crystal & symmetry & functional & result \\
\hline
CaSi$_3$ & I4/mmm & DFT (r2SCAN) & total e–ph coupling constant 0.52; relative contribution of the three lowest phonon branches to λ 9 %; superconducting transition temperature 2.1 K; superconducting critical temperature T$_c$ (anisotropic calculation) 2.1 K; McMillan superconducting critical temperature 2.3 K; Allen-Dynes superconducting critical temperature 2.3 K \\
Ga$_{12}$PtY$_4$ & Im$\bar{3}$m & DFT (r2SCAN) & total e–ph coupling constant 0.34; relative contribution of the three lowest phonon branches to λ 14 %; superconducting transition temperature 0.00 K; superconducting critical temperature T$_c$ (anisotropic calculation) 0.00 K; electronic specific heat coefficient γ including electron-phonon enhancement 12 mJ/(K² mol of formula units); D(E$_F$) including both spins 0.22 per eV per atom \\
Ca3Pd & Pnma & DFT (r2SCAN) & total e–ph coupling constant 0.15; relative contribution of the three lowest phonon branches to λ 24 %; superconducting transition temperature 0.00 K; superconducting critical temperature T$_c$ (anisotropic calculation) 0.00 K; electronic specific heat coefficient γ including electron-phonon enhancement 5.9 mJ/(K² mol of formula units); D(E$_F$) including both spins 0.54 per eV per atom \\
Sc4GeTe3 & Cmmm & PBEsol with spin–orbit coupling & total e–ph coupling constant 0.28; relative contribution of the three lowest phonon branches to λ 18 %; superconducting transition temperature 0.00 K; superconducting critical temperature T$_c$ (anisotropic calculation) 0.00 K; electronic specific heat coefficient γ including electron-phonon enhancement 12 mJ/(K² mol of formula units); D(E$_F$) including both spins 0.49 per eV per atom \\